Within HSE06-D3(BJ)//r2SCAN+rVV10 with a ωB97M-V cluster correction, the reaction O-H* + SiH3(NSi2H6) → O-SiH2(NSi2H6)* + H2 (first ligand exchange) on hydroxylated α-cristobalite SiO2(101) (single silanols, 4.9 OH/nm²) (1.63 nm² cell) (remark: not checked against measurements) is found to have a reactant adsorption energy (negative if bound) of -0.65 eV, a ΔE_rxn (separated reactants → separated products) of -1.56 eV and a reaction energy from isolated reactants to adsorbed products (before desorption) of -1.44 eV.
Re_Hf in m-HfO2 (with the pure elements as reservoirs) was studied in HSE06 hybrid DFT (remark: a hybrid suits this metal reservoir poorly; not checked against measurements), where its formation energy for E_F in the middle of the band gap equals 7.63 eV, its ground-state defect charge for E_F − E_V = E_g/2 equals 1 e, its formation energy in the +3 charge state with the Fermi level at the valence band maximum equals 1.75 eV, its formation energy in the +2 charge state with the Fermi level at the valence band maximum equals 2.93 eV, its formation energy in the +1 charge state with the Fermi level at the valence band maximum equals 4.79 eV and its formation energy in the 0 charge state with the Fermi level at the valence band maximum equals 7.75 eV.
Within HSE06 on r2SCAN geometries, lithium on the zinc site at the (10-10) inversion domain boundary (IDB*) in ZnO (space group #186) (charge -1) (remark: not checked against measurements) is found to have an E_seg at the site nearest the fault plane, negative for binding of -0.068 eV.
Within optB88-vdW//rev-vdW-DF2, SiH3(ads) on Mo(110) (1.12 nm² cell) is found to have an E_form per adsorbate (mean, 0.9 nm⁻², reference states SiH4(g), H2(g)) of -1.96 eV, an E_form per adsorbate (mean, 1.8 nm⁻², reference states SiH4(g), H2(g)) of -2.05 eV and an E_form per adsorbate (mean, 2.7 nm⁻², reference states SiH4(g), H2(g)) of -2.01 eV.
The band of the Si-H stretch of SiH bonded to three Si (2 modes per cell) at the reacting site after the step N-H* + MoO2Cl2 → N-MoO2Cl* + HCl on Si(100)-(2×1), with one NH2 and one H on each dimer, and every NH2 on the same side of the row (1.2 nm² cell) was studied in r2SCAN+rVV10 (remark: not checked against measurements; this method's intensities are noisy on Si and Ge, and weak ones by twofold or more; the product may have lower forms), where its infrared band strength per cell for out-of-plane polarisation equals 19 km/mol.
CCHCH2CCCH2CH2CO on the (0001) surface of ruthenium was studied in r2SCAN+rVV10//rev-vdW-DF2 (remark: the same calculation in rev-vdW-DF2 missed its lab check), where its formation energy E_f with respect to gaseous CH4, H2O and H2 equals 7.32 eV.
A Ga atom (with a share of the trapped electrons; neighbours O at 1.86 and 1.87 Å; nearest metal Ga at 2.56 Å; 3.53 Å from the defect) at an O vacancy holding one H (charge -1; as H on metal; the missing O was bonded to 1 Ga and 2 Zn; nearest metals Ga at 1.8 Å, Zn at 2.0 Å, Zn at 2.7 Å, Ga at 3.0 Å and Ga at 3.3 Å) in amorphous InGaZnO4 cooled from the melt at 3 K/ps was studied in r2SCAN meta-GGA (remark: a learned potential made the glass; metals trap two of the electrons, and in HSE06 such forms are almost never as stable as charge +1; includes a lasting rearrangement of the glass), where its excess s-electron population in the atomic sphere over that of the same atom in the absence of the defect equals 0.23.
a free-standing (101) film of 12 cation layers cut from polar orthorhombic (Pca21) ZrO2 (polar axis c, with 1 × (F⁻ added on the positive face and O replaced by F on the negative face) per 37 Å² cell) was studied in r2SCAN+rVV10 (remark: not checked against measurements), where its bulk-referenced out-of-plane strain between cation planes 7 and 8 (labeled from the face with positive bound polarization charge) equals -0.3 %, its bulk-referenced out-of-plane strain between cation planes 8 and 9 (labeled from the face with positive bound polarization charge) equals 0.7 %, its bulk-referenced out-of-plane strain between cation planes 9 and 10 (labeled from the face with positive bound polarization charge) equals -1.6 %, its bulk-referenced out-of-plane strain between cation planes 10 and 11 (labeled from the face with positive bound polarization charge) equals 5.8 % and its bulk-referenced out-of-plane strain between cation planes 11 and 12 (labeled from the face with positive bound polarization charge) equals -9.6 %.
N_Si in beta-Si3N4 (net spin 1 μB at charge +2 and 0 μB at charge +1) was studied in HISS (remark: a lower electronic state was found; one vibration describes it poorly; such values missed their lab check), where its energy of the effective phonon mode at charge +2, 1D configuration coordinate for the +2/+1 transition equals 49 meV, its S_HR in charge state +1, from the geometry of charge state +2 equals 21 and its energy of the effective phonon mode at charge +1, 1D configuration coordinate for the +2/+1 transition equals 69 meV.
Within ωB97M-V/SMD//B3LYP-D4, aqueous-phase scission of the silicon–nitrogen bond in Si(CH3)(NH2)2-NHSiH3 (a molecular model for SiCN) by the HF2⁻ ion (3 further explicit waters, etchant at 1 mol/L, associative path) (remark: this method missed its lab check; the change with temperature is unreliable; probably overstates the barrier, as another protonated group would leave first; ωB97M-V's Si-N barriers are far below those from measured etch rates) is found to have an activation free energy at 80 °C (largest rise from the reactants or any earlier minimum) of 79.5 kJ/mol and a lg(k/s⁻¹) per bond from Eyring theory at 80 °C and c(etchant) = 1 mol/L of 1.1.
the gas-phase dissociative ionization e⁻ + Ti(OEt)4 → Ti(OEt)3 + OEt⁺ (rearranged) + 2 e⁻ was studied in r2SCAN-D4//ωB97X-D3(BJ) (remark: not checked against measurements), where its thermodynamic threshold energy at 0 K equals 10.50 eV.
Within r2SCAN ΔSCF on r2SCAN+rVV10 geometries, a Mo atom (in Cl4Mo; bonded to 4 Cl, and to O of the surface) of the adsorbed product of the step O-H* + MoCl5 → O-MoCl4* + HCl on surface-hydroxylated (0001) α-Al2O3 (areal density of bridging OH = 15.3 nm⁻²) (coverage 0.73 per nm²) (remark: not checked against measurements; the product may have lower forms; about the mean of a spin-split line; functionals disagree widely; less sure for a transition metal in a compound) is found to have an initial-state part of the Mo 3d5/2 shift (relative to Mo bonded to 6 C in gaseous hexacarbonylmolybdenum) of 1.87 eV.